CuSi2P3 (Cc) by HSE06 with spin-orbit coupling => excess of the least direct gap over the band gap by HSE06 with spin-orbit coupling 0.00 eV, narrowing of HSE06's band gap by spin-orbit coupling 0.00 eV
SrSe7O15 (Pc) by r2SCAN+rVV10 => volume 15.0 Å³ per atom
V(OH)3 (Cc) by r2SCAN+U+rVV10 => formation energy -1.61 eV per atom
BePO2F3 (I212121) by DD-r2SCANH => excess of the least direct gap over the band gap by DD-r2SCANH 0.05 eV
V4SiB4 (Immm) by DFT (PBE) => shear modulus 126 GPa, Young's modulus 323 GPa
CsCaAlF6 (F-43m) by r2SCAN0 => theoretical band gap 10.76 eV
Mn2TcO4 (Imma) by r2SCAN+U => density 5.37 g/cm³
Cu2CoI4 (I-42m) by HSE06 hybrid DFT => theoretical least direct gap 2.65 eV, density 5.06 g/cm³